Simulation summary

We ran DFT-LDA on monoclinic Li₃Ni₂O₆Sb (space group C2/m) (keeping the Li₃Zn₂SbO₆ lattice) and found that its magnetic moment is 0.33 μB/atom.
We ran GGA-PBE on cubic CoFe₇ (space group Im3̄m) (-2% [110] uniaxial strain) and found that its magnetic moment is 2.28 μB/atom.